Simulation summary

tetragonal BaSe₃ (P4̄2₁m) by r2SCAN+rVV10 => weighted surface energy of the Wulff shape 0.52 J/m2, percentage of total facet area from the dominant form in the equilibrium morphology 31 %, flatness of the minimum-surface-energy crystal shape 1.2, elongation ratio of the Wulff shape 1, Wulff shape sphericity Ψ 0.95, E_f of a 5 nm nanoparticle -1.152 eV/atom
trigonal Li₂Sr₂Mg₂SiTe₃ (P3̄m1) by r2SCAN => ΔE_f -1.2 eV/atom
triclinic PbHf₂₄Si₇O₆₄ (P1) by r2SCAN => crystal density 9.23 g/cc, ΔE vs. competing phases 68 meV/atom, E_coh 7.37 eV/atom
TaW4 (I4/mmm), (110) surface by r2SCAN => specific surface energy 3.4 J/m2
Cs15Ca16CrI16Br32 (Cm) by r2SCAN0 (remark: the magnetic order is undecided) => maximum magnetic moment on an individual atom 4.22 μB, μ_0M 0.02 T
orthorhombic ZrSi₇ (Cmcm) by r2SCAN => compression modulus 103 GPa
rhombohedral Zn₃N₂ (R3̄m) by r2SCAN => weighted surface energy of the Wulff shape 0.58 J/m2, percentage of total facet area from the dominant form in the equilibrium morphology 55 %, flatness of the minimum-surface-energy crystal shape 2.52, elongation ratio of the Wulff shape 1, Wulff shape sphericity Ψ 0.78, E_f of a 5 nm nanoparticle 0.086 eV/atom
In2TiO5 (Pnma), (013) surface by r2SCAN => specific surface energy 1.1 J/m2
paraelectric LiNbO₃ by r2SCAN => net magnetization 0.0 Bohr magnetons per atom
Ni2CuGaAl2 (P-3m1) by r2SCAN => net magnetization 0.0 Bohr magnetons per atom
hexagonal Rh₃SnGe₂ (P6/mmm), (0001) slab by LDA => specific surface energy 1.6 J/m2
orthorhombic LuAgSe₂ (Pnma), (100) slab by r2SCAN => valence band maximum below the vacuum level 6.1 eV
trigonal Zr₃AsN₃ (P3̄1m) by r2SCAN => theoretical VBM–CBM gap 0.0 eV
trigonal Li₂Hf₄Te₉ (P321) by r2SCAN+rVV10 => ΔE_f -1.0 eV/atom
chalcopyrite LiGaSe₂ by r2SCAN+rVV10 => rigidity modulus 19 GPa, Young's modulus (Y) 50 GPa
monoclinic CsRuIr₂As₃ (C2) by r2SCAN => volume 26 Å³ per atom